Computed values

Within LDA, substitutional Pb on the Al site in GaAlNP (No. 115) (1-in-8 replacement) is found to have an average DOS within approximately ±0.4 eV of the Fermi level of 0.074 states/eV per atom. Within BEEF-vdW, LaGaAl (P63/mmc) is found to have an average DOS within approximately ±0.4 eV of the Fermi level of 0.652 states/eV per atom. A neutral Co-on-Hf antisite (6-fold site) in Hf3Co4Si4 (Immm) (33-atom cell) was studied in OFR2, where its average DOS within approximately ±0.4 eV of the Fermi level equals 0.661 states/eV per atom, its spin polarisation of the electronic states near the Fermi level equals -6.44 %, its total spin magnetic moment of the cell equals 2.736 μB and its highest spin moment of any atom equals 1.265 μB. Within LDA, substitutional Pb on the Al site in Ti<sub>3</sub>ZnAl<sub>2</sub> (No. 123) (1-in-18 replacement) is found to have an average DOS within approximately ±0.4 eV of the Fermi level of 0.929 states/eV per atom. NbAu<sub>4</sub>Ag (No. 123) was studied in mBEEF, where its average DOS within approximately ±0.4 eV of the Fermi level equals 0.470 states/eV per atom. Substitutional Au on the Pt site (site 1 of 3) in Na<sub>3</sub>Pt<sub>10</sub>Si<sub>5</sub> (No. 155) (1-in-20 replacement) was studied in HSE, where its average DOS within approximately ±0.4 eV of the Fermi level equals 0.230 states/eV per atom. TiTaCr<sub>4</sub> (No. 216) was studied in HSE, where its average DOS within approximately ±0.4 eV of the Fermi level equals 0.405 states/eV per atom. Within r²SCAN, a neutral F vacancy defect (4-fold site) in FeAg<sub>3</sub>F<sub>7</sub> (No. 65) (calculated in a cell of 33 atoms) (remark: not the ground state; doubtful: the average over energy may be far from the value at the Fermi level itself, and can even change the other way) is found to have an average DOS within approximately ±0.4 eV of the Fermi level of 0.348 states/eV per atom and a spin polarisation of the electronic states near the Fermi level of 40.95 %. Substitutional W on the Mo site (site 1 of 4) in NbMo<sub>7</sub> (No. 123) (1-in-28 replacement) was studied in HSE, where its average DOS within approximately ±0.4 eV of the Fermi level equals 0.393 states/eV per atom. Bi substituting for Sn (next to 2 Ag and 5 Au) in Au7AgIn6Sn2 (Pmm2) (1 in 4) was studied in GAM, where its average DOS within approximately ±0.4 eV of the Fermi level equals 0.322 states/eV per atom. A neutral Hf vacancy defect (site 1 of 2) in Hf<sub>3</sub>MnN (No. 63) (calculated in a cell of 30 atoms) was studied in GGA-PBEsol, where its average DOS within approximately ±0.4 eV of the Fermi level equals 0.816 states/eV per atom, its spin polarisation of the electronic states near the Fermi level equals -2.36 %, its total spin magnetic moment of the cell equals 1.472 μB and its highest spin moment of any atom equals 0.951 μB. Within vdW-DF2, Lu substituting for Mn (next to 8 Mn) in Mn3Si (Fm-3m) (1 in 24) (remark: doubtful) is found to have an average DOS within approximately ±0.4 eV of the Fermi level of 1.022 states/eV per atom, a spin polarisation of the electronic states near the Fermi level of 63.01 %, a total spin magnetic moment of the cell of 4.559 μB and a highest spin moment of any atom of 2.214 μB.